Crystal, Symmetry, Functional, Remark, ΔHf [eV per atom]
trigonal MgRh3In2, "P-3m1, no. 164", MS-PBEl, doubtful: it includes the strain energy of another functional's geometry, -0.5
tetragonal Rh4Pt, "I4/m, no. 87", r²SCAN, -, 0.0